Computed values

reaction Ru(CO)2* → Ru(CO)* + CO* on Ru/Si-terminated CsCl-type RuSi(110) precovered with 8.2 SiCl per nm², surface cell area 0.97 nm² by optB88-vdW//rev-vdW-DF2 (remark: the same calculation in rev-vdW-DF2 missed its lab check on clean surfaces' barriers; the layer has a lower arrangement that the search missed; the barrier may be too high, as the path starts above the reactants' lowest state; the surface itself rearranges; the layer rearranges into a higher form than its reference, and a lower one may exist; the search may have missed a lower arrangement of the layer; the layer is metastable; no saddle was found on the path) → energy of the proposed path's top less that on the clean surface, both relative to the gas 0.70 eV
corundum (Al$_2$O$_3$), Rh$_\text{i}$, charge +1, spin 1, about S6 symmetry, nucleus: Al with 6 O at 1.83 to 2.06 Å, 2.84 Å from the atom with the most spin, mean of 6 alike by r2SCAN on HSE06 geometries → quadrupole coupling eQVzz/h of ²⁷Al 1.96 MHz, net spin on the atom (in its Voronoi cell) -0.003 electrons
monoclinic HfO$_2$ [P2$_1$/c], Ti$_\text{Hf}$-N$_\text{i}$, charge +2, spin 1/2, about C1 symmetry, nucleus: N with 2 O at 1.35 to 1.36 Å, 3 Hf at 2.43 to 2.93 Å and 1 Ti at 2.59 Å, part of the defect and with the most spin by PBEsol on HSE06 geometries → isotropic ¹⁴N hyperfine coupling a 26.6 MHz, axial ¹⁴N hyperfine coupling b (A∥ = a + 2b) 37.5 MHz, quadrupole coupling eQVzz/h of ¹⁴N 4.97 MHz, net spin on the atom (in its Voronoi cell) 0.607 electrons
a regular Si-Si bond with added Cl near the interface of SiO2 on Si0.75Ge0.25(001) strained to Si, 1.6 Å into the Si0.75Ge0.25 from interface 1 by TASK (remark: one site in one model; the passivant doesn't stay bonded at the defect; the defect moves or rebonds away from this site; its depth differs with its charge; the same calculation in HSE06 missed its lab check) → transition level above valence band of Si0.75Ge0.25 (0/-1) 0.39 eV
initially bare Si(100), with buckled dimers (p(2×2)), after adsorbing 8.5 I per nm², reaction I(g) → I(surface), 1.18 nm² cell by rev-vdW-DF2//r2SCAN+rVV10 (remark: r2SCAN+rVV10 missed its lab check on metals; a rebuilt layer, which a real surface needn't reach) → mean reaction energy (from zero up to this coverage) -2.45 eV
reaction Mo((CH$_3$)$_3$CN)2(N(CH$_3$)$_2$)2* → Mo((CH$_3$)$_3$CN)(N(CH$_3$)$_2$)2* + (CH$_3$)$_3$CN* on Mo(110) precovered with 24.0 B per nm², surface cell area 1.75 nm² by RPBE//rev-vdW-DF2 (remark: the saddle has no imaginary mode on a rigid slab; the surface itself rearranges; the search may have missed a lower arrangement of the layer; DFT didn't follow the whole path) → activation barrier from the adsorbed reactant 0.93 eV
3C-SiC [F$\bar{4}$3m], Cr$_\text{Si}$, total magnetization (μB): 1 for q = +1, 2 for q = 0 by r²SCAN (remark: this method missed its lab check) → transition level above valence band (+1/0) 0.08 eV, transition level below conduction band (+1/0) 1.65 eV; vs measured: SiC (4H, P63mc): defect level below the conduction band = 0.74 eV (for Cr, donor); SiC (6H, P63mc): defect level below the conduction band = 0.54 eV (for Cr, donor)
amorphous indium-gallium oxide (3:1 In:Ga), O atom (neighbours In at 2.06 Å (which has 6 O), In at 2.11 Å (6 O), In at 2.20 Å (6 O), In at 2.27 Å (5 O)), quenched structure 5, no defects by HSE06 ΔSCF on r2SCAN geometries (remark: not checked against measurements; a learned potential made the glass) → core-level O 1s binding-energy shift (relative to its element's mean in the defect-free film) 0.23 eV
α-cristobalite SiO$_2$(101) with a single-silanol density of 4.9 nm⁻², band of the symmetric C-H stretch of CH3 bonded to Si (3 modes per cell) at the reacting site before the step O-SiMe3* + MoO2Cl2 → O-MoO2Cl* + SiMe3Cl (earlier: SiMe3(NMe2) binds at O-H and loses NMe2 as HNMe2), cell area 1.6 nm² by rev-vdW-DF2 → mean length of the stretching bonds 1.103 Å
gas-phase dissociative electron attachment e⁻ + InF3(SMe2) → InF2(SMe2) + F⁻ by CCSD(T)//ωB97X-D3(BJ) (remark: not checked against measurements) → thermochemical threshold energy at 0 K 1.45 eV
an O vacancy with added 2 H near the interface of Al2O3 on GaN(0001), 1.1 Å into the amorphous Al2O3 from interface 1, the Ga face, (0001), of GaN against Al2O3 by r²SCAN (remark: one site in one model; a metastable level in HSE06; the same calculation in HSE06 missed its lab check) → transition level above valence band of GaN (+1/0) 0.81 eV
pristine (111) facet of Ir, ordered monolayer of the phosphonic acid C10H6F17O3P (R-PO(OH)2 → RPO3H* + ½ H2, R = 1H,1H,2H,2H-perfluorodecyl), 2.62 molecules/nm², 1 per cell by r2SCAN+rVV10 on rev-vdW-DF2 geometries (remark: not checked against measurements; a thicker slab probably binds a little more strongly) → reaction energy per molecule (from the uncoated surface and the gas, negative if favourable) -2.02 eV
a-Al$_2$O$_3$/a-InGa$_3$Zn$_2$O$_8$ stack, O atom (bonded to 2 Ga at 1.79 to 1.93 Å and 1 In at 2.15 Å; 4.6 Å from the defect's centre; 4.6 Å into the amorphous InGa3Zn2O8 from the interface) at an O vacancy (charge 0; 6.5 Å into the amorphous InGa3Zn2O8 from the interface) in a stack by PBEsol ΔSCF on HSE06 geometries (remark: atoms' shifts narrowly missed their lab check; one small model of the interface) → final-state (screening) part of the O 1s shift (relative to the mean line inside the amorphous InGa3Zn2O8 without the defect) 0.08 eV
the gas-phase protolysis WBr5 + HCl → WBr4Cl + HBr by ωB97M-V//ωB97X-D3(BJ) (remark: this method missed its lab check on transition metals' reaction enthalpies; strong spin-orbit coupling is left out) → reaction enthalpy at 298 K -1.4 kJ/mol, Gibbs energy of reaction at 100 °C and 1 bar -2.5 kJ/mol, Gibbs energy of reaction at 200 °C and 1 bar -3.0 kJ/mol, Gibbs energy of reaction at 300 °C and 1 bar -3.5 kJ/mol, Gibbs energy of reaction at 400 °C and 1 bar -4.0 kJ/mol
hydroxylated wurtzite ZnO(0001), with 5.6 bridging OH per nm², surface O atom (bonded to 2 H and Zn; donating 2 H bonds to O; 0.7 Å above the adsorbate-free surface's top heavy atom) beside intact adsorbed Mo(CO)6, coverage 0.92 per nm² by r2SCAN+rVV10 (remark: the slab has an unscreened polarization field; a bond of the surface opens) → shortest bond length O-H 0.98 Å, longest bond length O-H 1.00 Å, bond length O-Zn 2.02 Å, shortest hydrogen-bond length from H to its acceptor (donated to O) 1.69 Å
SrTiO$_3$-based perovskite alloy with 6 Ba on the Sr sublattice and 6 Zr on the Ti sublattice per 8 formula units, one SQS supercell relaxed to zero stress, Cm symmetry by GGA-PBEsol (remark: not checked against measurements) → lowest zone-center optical phonon (40-atom cell, no LO-TO splitting) 54 cm-1, highest zone-center optical phonon (40-atom cell, no LO-TO splitting) 796 cm-1